With HSE06, we obtain for the complex formed by fluorine at an interstitial site and hydrogen at an interstitial site in baddeleyite-type hafnium oxide (total magnetization (μB): 1 for q = -1, 0 for q = -2, metastable minimum for q = -2) (remark: one charge is never the lowest (negative U); the pair isn't bound at some charges; one charge would lose its carrier to a band; the host also self-traps holes; such values missed their lab check) an emission width at 0 K (hole capture at charge -2) of 0.47 eV.